First-principles data

tetragonal Ba₂HfS₂Se₂ [I4/mmm], (100) face, 12.3 Å film by PBEsol → valence band maximum below the vacuum level 4.4 eV
SiSn [P63mc], (11-20) surface, 6.3 Å film, hydrogen-capped by LDA → valence band maximum below the vacuum level 5.1 eV